DFT results

double perovskite La₂ZnRhO₆ | HSE06 | size of the largest magnetic moment inside any rhodium atomic sphere 0.58 μ_B
trigonal SrPbMnCl₆ (P3̄1c) | HSE06 | size of the largest magnetic moment inside any manganese atomic sphere 4.50 μ_B
RbPbCu2F8 (I-4) | HSE06 | size of the largest magnetic moment inside any copper atomic sphere 0.80 μ_B
Mg11Mn2O13 (Immm) | HSE06 | size of the largest magnetic moment inside any manganese atomic sphere 4.16 μ_B
monoclinic Ca₅Co₂Sc₂O₁₂ (C2) | HSE06 | size of the largest magnetic moment inside any cobalt atomic sphere 1.03 μ_B
LaCoTcO6 (P312) | HSE06 | size of the largest magnetic moment inside any technetium atomic sphere 0.56 μ_B
monoclinic Mn₂Br₃F (C2/m) | HSE06 | size of the largest magnetic moment inside any manganese atomic sphere 4.28 μ_B
GdNiO2 (C2/m) | HSE06 | size of the largest magnetic moment inside any gadolinium atomic sphere 6.87 μ_B | size of the largest magnetic moment inside any nickel atomic sphere 0.96 μ_B